Computed values

Task: estimate the r2SCAN result for VSe (space group P63/mmc) (-2% biaxial strain in the (0001) plane) (remark: not the ground state).
Answer: strain component in the direction normal to (0001) 1.623 %

Q: What does PBEsol give for rhombohedral RuCo<sub>3</sub>GeSi<sub>3</sub> (space group R3) (-3% biaxial strain in the (0001) plane)?
A: The strain component in the direction normal to (0001) is 2.639 %.